SiSe₂ (P2₁/c), Sn at the Se position (Sn_Se) by the study of a defect (r2SCAN+rVV10, along one configuration coordinate) -> full width at half maximum of the defect emission at room temperature 0.36 eV, total Huang-Rhys (HR) factor of the defect centre 16.1
LaRu₃B₂(112̄1) surface (P6/mmm) by DFT-r2SCAN -> γ_surf 1.91 J m-2
Ba₃ZnON₂ (P4/mmm) by DFT-HSE06 -> calculated smallest direct band-gap energy Eg,dir 1.25 eV, calculated electronic band gap Eg with SOC included 1.15 eV
Y17Zr6MoO36 (P1) by DFT-r2SCAN (remark: the magnetic order is undecided) -> net spin moment 0.00 Bohr magnetons per atom